First-principles data

| compound | system | method | remark | vertical electron photoionization energy of the defect in charge state -2 [eV] |
|---|---|---|---|---|
| baddeleyite-type hafnium(IV) oxide | zirconium replacing hafnium paired with an oxygen-site vacancy (Zr_Hf–V_O), on the O site with 4 Hf neighbours at a mean 2.20 Å, net spin 1 μB at charge -1 and 0 μB at charge -2 | HSE | the spin is unsure; such energies were too low in their lab check | 0.81 |